Computed values

Within HSE06@PBE, the (110) surface of 3C-SiC (F-43m) (6.2 Å film, hydrogen-capped) is found to have a calculated E_g (direct) of 3.444 eV. In the lab, bulk SiC (cubic, F-43m) shows a smallest direct gap of 6.0 eV (300 K).
Within DFT-LDA, Nb3Ni8 (C2/m) is found to have an average DOS within approximately ±0.4 eV of the Fermi level of 0.601 states/eV per atom.
Within rev-vdW-DF2, a 2D slab of rhombohedral antimony selenide (R-3m, rhombohedral) (1-layer) is found to have a CBM depth below vacuum of 5.01 eV. As measured, Sb2Se3 (Pnma) has an electron affinity of 4.15 eV.
Within SCAN, NaNbO3 (C2/c) is found to have a calculated bandgap energy of 4.11 eV. Experiment gives NaNbO3 (perovskite, Pbcm) a band gap of 3.3 eV.
Within DFT (PBEsol), indium monosulfide (P6_3/mmc, hexagonal) is found to have a calculated bandgap energy of 0.74 eV. As measured, InS (orthorhombic, Pnnm) has a band gap of 2.07 eV (4.2 K).
A neutral Pb vacancy in ScPb2NbO6 (Amm2) (30-atom cell, from the pure elements) was studied in DFT (PBE), where its formation energy equals 4.36 eV.
Within PBE+D3(BJ), a N substitutional on Se (N_{Se}) (next to 3 Pt) in SnPtSe4 (P-3m1, trigonal) (1 in every 16 substituted) is found to have a length of lattice vector a of 3.767 Å, a lattice parameter c of 10.70 Å, a mean dopant–neighbour distance over the 3 closest atoms of 2.166 Å and a per-atom volume change ΔV/V_0 of -2.704 %.
Within optB88-vdW, a 2D slab of InGaSe2 (P6_3mc, hexagonal) (layer count 3) is found to have an effective mass of electrons of 0.14 m_0.
The (001) surface of TaW2 (Fmmm) (20.4 Å film) was studied in EAM (force field), where its γ_surf equals 2.52 J m⁻².
Within PET-OMat-S (machine-learned potential), a (11-20)-oriented surface of GaAlPSb (R3m, rhombohedral) (4.1 Å thick film) is found to have a γ_surf of 0.40 J m⁻².
An Au substitutional on Cd (Au_{Cd}) in CdZnS2 (P-4m2, tetragonal) (1 in every 8 substituted) was studied in revTPSS (remark: doubtful: it includes the strain energy of another functional's geometry), where its ΔE_sub equals 2.52 eV.
Within MACE-MPA-0 (machine-learned potential), a Sb substitutional on Te (Sb_{Te}) in WVSe2Te2 (P-6m2, hexagonal) (1 in every 8 substituted) (remark: doubtful: it includes the strain energy of another functional's geometry) is found to have a ΔE_sub of 0.58 eV.